First-principles data

According to r²SCAN+rVV10, initially bare diamond(100), with symmetric dimers (2×1), after adsorbing 1.0 HCl per nm² (1.01 nm² cell) (remark: from a provisional projection; r2SCAN+rVV10's magnetism here may be an artefact) has a mean ICOHP in the starting surface of the carbon–carbon back bonds that remain intact, surface C subsequently bonded to 1 added Cl of -12.84 eV and an ICOHP_avg,after of retained C–C back bonds for surface C coordinated by 1 added Cl of -10.24 eV.